DFT results

formula	symmetry	system	theory	result
Pd-Al compound PdAl₂	No. 189	-	HSE06	lowest Γ-point phonon frequency excluding acoustic modes (imaginary reported as negative) 18.63 1/cm
CdSnPAs	I212121	+2% biaxial strain in the (100) plane, other dimensions held	N12	lowest Γ-point phonon frequency excluding acoustic modes (imaginary reported as negative) 56.90 1/cm
La-Ni-Zn compound La₂NiZn	No. 38	+1.5% isotropic strain within the (001) plane	HSE06	lowest Γ-point phonon frequency excluding acoustic modes (imaginary reported as negative) 33.51 1/cm
Pb₂SnSeS₂	No. 15	-	PBEsol	lowest Γ-point phonon frequency excluding acoustic modes (imaginary reported as negative) -75.70 1/cm
lead sulfide Pb₆S₅	No. 12	-	PBEsol	lowest Γ-point phonon frequency excluding acoustic modes (imaginary reported as negative) 31.15 1/cm
Al₅P₄Sb	No. 8	lattice parameters set to Ga₅P₄Sb values	r²SCAN	lowest Γ-point phonon frequency excluding acoustic modes (imaginary reported as negative) 76.37 1/cm
Ti-Nb-Mo-Al compound TiNbMoAl	No. 99	+5.4% [001]/[110] shear strain	HSE06	lowest Γ-point phonon frequency excluding acoustic modes (imaginary reported as negative) 153.2 1/cm
Pt-Cu-Al compound PtCuAl₂	No. 139	-	PBEsol	lowest Γ-point phonon frequency excluding acoustic modes (imaginary reported as negative) 91.72 1/cm; phonon-limited basal-plane resistivity at 300 K 9.811 μΩ-cm; ρc (phonon-limited, 300 K) 10.76 μΩ-cm; electron-phonon coupling parameter 0.496; electronic mean free path at T = 300 K 13.59 nm
nickel cobalt oxide NiCoO₂	No. 166	-	LDA	lowest Γ-point phonon frequency excluding acoustic modes (imaginary reported as negative) 195.8 1/cm
strontium silver gallium silicide SrAg₂GaSi	No. 107	-	HSE06	lowest Γ-point phonon frequency excluding acoustic modes (imaginary reported as negative) 65.40 1/cm
In₄AlGaP₂As₄	No. 8	-1.5% isotropic strain within the (001) plane	PBEsol	lowest Γ-point phonon frequency excluding acoustic modes (imaginary reported as negative) 38.92 1/cm
Sn3Ge2Pb7	Cm	-	PBEsol	lowest Γ-point phonon frequency excluding acoustic modes (imaginary reported as negative) 11.22 1/cm